Computed values

Compound & Symmetry & Case & Method & Remark & Result \\
\hline
AlTi$_{2}$N MAX phase & - & dilute limit of W doping & r2SCAN & it replaces Al; with a chemical potential of -0.78 eV for the replaced atom & heat of solution from its element 0.71 eV \\
Ni$_{9}$BaAs$_{5}$ & P6$_{3}$/mmc & dilute limit of La doping & r2SCAN & it replaces Ba; with a chemical potential of -3.53 eV for the replaced atom & heat of solution from its element -3.77 eV \\
Ni2Ge & Pnma & dilute P solute & r2SCAN & it replaces Ge; with a chemical potential of -0.4 eV for the replaced atom & heat of solution from its element -0.89 eV \\
Pt$_{5}$Co$_{4}$ & I4/mmm & dilute limit of Si doping & r2SCAN & it replaces Pt; with a chemical potential of -0.18 eV for the replaced atom & heat of solution from its element -1.19 eV \\
Mn2CoAl & F-43m & dilute Sn solute & r2SCAN & it replaces Al; with a chemical potential of -0.56 eV for the replaced atom & heat of solution from its element 0.80 eV \\
ε-Fe2N-type W$_{2}$C & - & dilute limit of As doping & r2SCAN & it replaces W; with a chemical potential of 0.0 eV for the replaced atom & heat of solution from its element 3.42 eV \\
TiSb$_{2}$ & I4/mcm & dilute limit of Al doping & r2SCAN & it replaces Sb; with a chemical potential of -0.12 eV for the replaced atom & heat of solution from its element 0.62 eV \\
B2 ScAl & Pm-3m & dilute Y solute & r2SCAN & it replaces Sc; with a chemical potential of -0.3 eV for the replaced atom & heat of solution from its element -0.03 eV \\
Ir$_{3}$Ba$_{2}$O$_{9}$ & I23 & dilute limit of Ti doping & r2SCAN & it replaces Ir; with a chemical potential of -0.7 eV for the replaced atom & heat of solution from its element -7.52 eV \\
Ta3Ge & I-4 & dilute Ir solute & r2SCAN & it replaces Ge; with a chemical potential of -1.24 eV for the replaced atom & heat of solution from its element -1.08 eV \\
L21 SnNi$_{2}$Mg & - & dilute limit of Sb doping & r2SCAN & it replaces Sn; with a chemical potential of -0.49 eV for the replaced atom & heat of solution from its element -0.40 eV \\
florenskyite (FeTiP) & - & dilute limit of Ge doping & r2SCAN & it replaces P; with a chemical potential of -2.33 eV for the replaced atom & heat of solution from its element -0.82 eV \\
B2 MnNi & Pm-3m & dilute Bi solute & r2SCAN & it replaces Mn; with a chemical potential of -0.47 eV for the replaced atom & heat of solution from its element 1.82 eV \\
Ta & Im$\bar{3}$m & dilute limit of Ru doping & r2SCAN & it replaces Ta & heat of solution from its element -1.32 eV; heat of solution at saturation 0.06 eV; change of volume -5.7 Å³ per solute atom; strongest binding with a neighbouring vacancy 0.23 eV \\
Ti5Si3 & P63/mcm & dilute Y solute & r2SCAN & it replaces Ti; with a chemical potential of -0.71 eV for the replaced atom & heat of solution from its element 0.22 eV \\
B20 CoSi & P2$_{1}$3 & dilute limit of Sb doping & r2SCAN & it replaces Si; with a chemical potential of -0.96 eV for the replaced atom & heat of solution from its element 2.02 eV \\